Simulation summary

gaseous W(CO)5(PMe3)⁻, anion of: pentacarbonyl(trimethylphosphine)tungsten; ωB97M-V//ωB97X-D3(BJ) (remark: more diffuse functions might bind the anion more); spin multiplicity of the ground state: 2